Calculated properties

[AM05] Sr3SbO6 (space group R-3, no. 148): D(E) averaged from about 0.4 eV below to about 0.4 eV above EF = 0.854 states/eV per atom